Calculated properties

| Crystal | System | Method | Remark | 0 K thermochemical limit for the reaction [eV] |
|---|---|---|---|---|
| gas-phase ion-pair formation e⁻ + ZnH(OMe) → Zn(OMe)⁺ + H⁻ + e⁻ | - | B2GP-PLYP-D3(BJ)//ωB97X-D3(BJ) | not checked against measurements | 11.20 |
| gas-phase ion-pair formation e⁻ + c-C4H3F5 → C4H3F4⁺ (SMILES F[C]1CC(F)C1(F)F) + F⁻ + e⁻ | parent molecule: 1,1,2,2,3-pentafluorocyclobutane | PBE0-D3(BJ)//ωB97X-D3(BJ) | not checked against measurements | 10.26 |
| gas-phase DI process e⁻ + La(OH)$_{2}$ → 2e⁻ + La(OH)⁺ + OH | - | r2SCAN-D4//ωB97X-D3(BJ) | not checked against measurements | 10.45 |
| dissociative electron attachment to gas-phase AlH(NCO) yielding Al(NCO)⁻ + H | - | PBE0-D3(BJ)//ωB97X-D3(BJ) | not checked against measurements | 1.25 |
| gas-phase ion-pair formation e⁻ + GaMe2(OSiH3) → GaMe2⁺ + SiH3O⁻ + e⁻ | - | r2SCAN-D4//ωB97X-D3(BJ) | not checked against measurements | 7.63 |
| formation of the NiCl⁺/NH$_{2}$⁻ ion pair in electron collisions with free NiCl(NH$_{2}$) molecules | - | CCSD(T)//ωB97X-D3(BJ) | not checked against measurements | 11.74 |
| the gas-phase dissociative ionization e⁻ + ZnEt2(AsH3) → ZnEt(AsH3)⁺ + C2H5 + 2 e⁻ | - | PBE0-D3(BJ)//ωB97X-D3(BJ) | not checked against measurements | 8.11 |
| gas-phase dissociative electron attachment e⁻ + Zr(vinyl)(OMe)3 → Zr(vinyl)(OMe)2 + OCH3⁻ | - | r2SCAN-D4//ωB97X-D3(BJ) | not checked against measurements | 3.28 |
| reaction CCl$_{3}$Br(g) + e⁻ → CCl$_{2}$Br⁺(g) + Cl⁻(g) + e⁻ | - | B2GP-PLYP-D3(BJ)//ωB97X-D3(BJ) | not checked against measurements | 7.22 |
| dissociative electron attachment to gas-phase SbCl$_{2}$I yielding SbCl$_{2}$⁻ + I | - | B2GP-PLYP-D3(BJ)//ωB97X-D3(BJ) | not checked against measurements; a ground state's spin is unsure | 0.35 |
| gas-phase ion-pair formation e⁻ + CuCp → Cu⁺ + Cp⁻ + e⁻ | - | ωB97M-V//ωB97X-D3(BJ) | not checked against measurements | 8.29 |
| the gas-phase ion-pair formation e⁻ + InF2 → InF⁺ + F⁻ + e⁻ | - | B2GP-PLYP-D3(BJ)//ωB97X-D3(BJ) | not checked against measurements | 9.16 |
| the gas-phase dissociative electron attachment e⁻ + SbHBr2 → SbBr2⁻ + H | - | r2SCAN-D4//ωB97X-D3(BJ) | not checked against measurements; a ground state's spin is unsure | 0.49 |
| dissociative electron attachment to gas-phase RuH$_{2}$(PF$_{3}$)$_{4}$ yielding RuH(PF$_{3}$)$_{4}$⁻ + H | - | ωB97M-V//ωB97X-D3(BJ) | not checked against measurements | -0.17 |
| fragmentation of gaseous Bi(NH$_{2}$) into Bi⁻ and NH$_{2}$ upon electron attachment | - | B2GP-PLYP-D3(BJ)//ωB97X-D3(BJ) | not checked against measurements | 0.98 |
| gas-phase dissociative ionization e⁻ + GeMe3(StBu) → GeMe3 + StBu⁺ (rearranged) + 2 e⁻ | - | B2GP-PLYP-D3(BJ)//ωB97X-D3(BJ) | not checked against measurements | 9.77 |
| the gas-phase dissociative ionization e⁻ + SiF3(NiPr2) → SiF3 + NiPr2⁺ (rearranged) + 2 e⁻ | - | r2SCAN-D4//ωB97X-D3(BJ) | not checked against measurements | 9.42 |
| electron-impact dissociative attachment of CI$_{2}$ gas forming CI and I⁻ | - | PBE0-D3(BJ)//ωB97X-D3(BJ) | not checked against measurements | -0.81 |
| CF$_{2}$⁺ formation from gas-phase CF$_{3}$ (e⁻ + CF$_{3}$ → CF$_{2}$⁺ + F + 2e⁻) | - | PBE0-D3(BJ)//ωB97X-D3(BJ) | not checked against measurements | 14.99 |
| gas-phase dissociative ionization e⁻ + NEt3 → CH3CHN(CH2CH3)2 + H⁺ + 2 e⁻ | parent molecule: triethylamine | CCSD(T)//ωB97X-D3(BJ) | - | 17.43 |
| H⁺ fragment ion production via e⁻ + SnH(NH$_{2}$)$_{3}$ → Sn(NH$_{2}$)$_{3}$ + H⁺ + 2e⁻ in the gas phase | - | r2SCAN-D4//ωB97X-D3(BJ) | not checked against measurements | 16.34 |
| the gas-phase dissociative ionization e⁻ + SiH(OH) → SiH + OH⁺ + 2 e⁻ | - | CCSD(T)//ωB97X-D3(BJ) | not checked against measurements | 18.05 |
| the gas-phase dissociative ionization e⁻ + SiH3SiH → Si(SiH3)⁺ + H + 2 e⁻ | - | ωB97M-V//ωB97X-D3(BJ) | not checked against measurements | 10.72 |
| the gas-phase dissociative electron attachment e⁻ + iPr-fmd → (CH3)2CHNCHN + iPr⁻ | parent molecule: the neutral radical of the N,N'-diisopropylformamidinato ligand | PBE0-D3(BJ)//ωB97X-D3(BJ) | not checked against measurements | 3.55 |
| the gas-phase dissociative ionization e⁻ + AlH(NEtMe) → Al(NEtMe) + H⁺ + 2 e⁻ | - | B2GP-PLYP-D3(BJ)//ωB97X-D3(BJ) | not checked against measurements | 15.31 |
| the gas-phase ion-pair formation e⁻ + Ti(OMe)3(SMe) → Ti(OMe)3⁺ + SMe⁻ + e⁻ | - | r2SCAN-D4//ωB97X-D3(BJ) | not checked against measurements | 7.76 |
| gas-phase DI process e⁻ + RuI$_{2}$(CO)$_{2}$ → 2e⁻ + RuI$_{2}$(CO)⁺ + CO | - | PBE0-D3(BJ)//ωB97X-D3(BJ) | not checked against measurements; a ground state's spin is unsure | 10.48 |
| gas-phase dissociative ionization e⁻ + MoCp2Br2 → MoCp2Br⁺ + Br + 2 e⁻ | - | ωB97M-V//ωB97X-D3(BJ) | not checked against measurements; a ground state's spin is unsure | 8.59 |
| the gas-phase ion-pair formation e⁻ + NiO2 → NiO⁺ + O⁻ + e⁻ | - | PBE0-D3(BJ)//ωB97X-D3(BJ) | not checked against measurements; a ground state's spin is unsure | 10.79 |
| gas-phase dissociative electron attachment e⁻ + n-C3F7OCH3 → n-C3F7 + OCH3⁻ | parent molecule: heptafluoropropyl methyl ether | ωB97M-V//ωB97X-D3(BJ) | not checked against measurements | 2.79 |
| dissociative (e,2e) ionization of gas-phase SiF$_{2}$(SH) to SH⁺ and neutral SiF$_{2}$ | - | CCSD(T)//ωB97X-D3(BJ) | not checked against measurements | 12.06 |
| gas-phase dissociative ionization e⁻ + Si(NMe2)(OEt) → Si(NMe2) + OEt⁺ (rearranged) + 2 e⁻ | - | r2SCAN-D4//ωB97X-D3(BJ) | not checked against measurements | 10.72 |